DFT results

Calculations on BiCoIrO6 (space group P42nm, #102) (600 K) with r2SCAN+U yield a frequency at 50% cumulative lattice thermal conductivity of 60 1/cm and a frequency at 90% cumulative lattice thermal conductivity of 132 1/cm.